When an arsenic–gallium divacancy (V_As–V_Ga) in cubic gallium monoarsenide (charge +1, spin 1/2, about Cs symmetry, nucleus: As with 4 Ga at 2.45 to 2.47 Å, 4.06 Å from the atom with the most spin) is calculated with DD-PBE0 on HSE06 geometries (remark: sensitive to the k-mesh; the isotropic part lacks core polarization), the isotropic ⁷⁵As hyperfine coupling a is 10.8 MHz and the axial ⁷⁵As hyperfine coupling b (A∥ = a + 2b) is 16.7 MHz.